formula; space group; case; theory; result
HfZrW2Mo2; Imm2; at 3 GPa; r2SCAN; "longest distance from W to its first shell of neighbours 2.685 Å; change in volume -1.343 %"
WMoO6; P2_1/m; (001) in-plane biaxial strain of +2%; rev-vdW-DF2; "longest distance from W to its first shell of neighbours 2.121 Å; strain normal to the (001) plane -2.868 %"
Li2NiW2O8; P-1; (010) in-plane biaxial strain of +2%; PBE; "longest distance from W to its first shell of neighbours 2.298 Å; strain normal to the (010) plane -1.321 %"
Ta3W4Ag; Pm; +0.5% axial strain in the [010] direction; PBE; "longest distance from W to its first shell of neighbours 3.330 Å; mean transverse strain -0.162 %"